First-principles data

- Pb4Te3S [P4/mmm]: r2SCAN + spin-orbit coupling r2SCAN band gap with spin-orbit coupling 0.00 eV
- hexagonal AlBC [P-6m2]: DFT-r2SCAN formation energy from the elements 0.0 eV atom⁻¹
- GeSb4S7 [P21/m]: r2SCAN+rVV10 shifted to the HSE06 gap refractive index n (λ → ∞) 3.35, ε∞ 11.2, 589 nm refractive index 4.05, birefringence in the long-wavelength limit 0.523, birefringence (λ = 589 nm) 0.999, optical absorption edge at 1 μm⁻¹ (direct transitions only) 1.82 eV
- cubic Li6O(AsO4)I [F-43m]: r2SCAN shifted to the HSE06 gap refractive index n (λ → ∞) 1.76, ε∞ 3.09, 589 nm refractive index 1.78, νd 43, optical absorption edge at 1 μm⁻¹ (direct transitions only) 5.44 eV, calculated optical absorption onset relative to Eg 0.11 eV
- tetragonal Sc(SO4)Cl [P4/nmm]: DFT-r2SCAN E_hull 13 meV/atom, energy of cohesion 5.08 eV atom⁻¹, ρ_calc 2.74 g/cm^3
- monoclinic BaAu2As2 [C2/m]: DFT-r2SCAN Fermi-level DOS projected onto Ba 5d orbitals (per eV per Ba atom) 0.19, Fermi-level DOS projected onto Au 5d orbitals (per eV per Au atom) 0.16, Fermi-level DOS projected onto As 4s orbitals (per eV per As atom) 0.039, Fermi-level DOS projected onto As 4p orbitals (per eV per As atom) 0.63
- tetragonal Sc2InAl [P4/mmm]: DFT-r2SCAN average imaginary part of the interband relative permittivity (800–2500 nm) 28
- trigonal CsTlGeF6 [P312]: r2SCAN shifted to the HSE06 gap optical absorption edge at 1 μm⁻¹ (direct transitions only) 6.12 eV, calculated optical absorption onset relative to Eg 0.29 eV, optical absorption edge at 10 μm⁻¹ (direct transitions only) 6.14 eV, direct optical absorption coefficient α at λ = 589 nm 0.00 per μm, theoretical maximum power conversion efficiency of a 0.5 μm thick solar cell from direct absorption 0.0 %
- Tl2Sn3I8 [C2/m]: r2SCAN+rVV10 nearest-neighbour Sn–I distance 3.07 Å, nearest-neighbour Tl–I distance 3.45 Å
- tetragonal Y3ZrCu4 [P4/mmm]: DFT-r2SCAN unscreened Drude plasma frequency ħω_p 4.01 eV, lowest unscreened intraband plasma energy over electric-field directions 2.68 eV, energy of the lowest plasmon mode 12.42 eV, plasmonic quality factor −ε1/ε2 at 633 nm 0.28, total solar absorptance of an opaque surface 41 %, T_vis of a 10 nm film 43 %
- monoclinic Gd3ONSe2 [C2/m]: DFT-r2SCAN modulus of rigidity 42.3 GPa, Young's modulus (Y) 107 GPa, lateral contraction ratio ν 0.26, ρ_calc 7.30 g/cm^3, bulk modulus of elasticity 69.4 GPa, elastic anisotropy (universal index) 1.0
- tetragonal RhCu2Au [P4/mmm]: DFT-r2SCAN magnetic moment 0.0 μ_B/atom
- monoclinic CsCdPbAs2 [C2/m]: r2SCAN+rVV10 Bader partial charge averaged over Cs sites 0.71 e, Bader partial charge averaged over Cd sites 0.48 e, Bader partial charge averaged over Pb sites 0.35 e, Bader partial charge averaged over As sites -0.77 e
- tetragonal Ca2Au4Zn3Ga [P-4m2]: DFT-r2SCAN average volume per atom 20 Å³/atom
- CuInI3Br [P1]: r2SCAN+rVV10 energy separation between the two highest valence bands 0.01 eV
- Hf3Cu2Al4 [C2/m]: DFT-r2SCAN Hf 5d electron count per atom (filled states) 3.2, mean energy of the filled hafnium 5d states measured from the Fermi level -2.22 eV, Cu 3d electron count per atom (filled states) 9.7, mean energy of the filled copper 3d states measured from the Fermi level -3.50 eV, Al 3p electron count per atom (filled states) 2.4, mean energy of the filled aluminum 3p states measured from the Fermi level -3.09 eV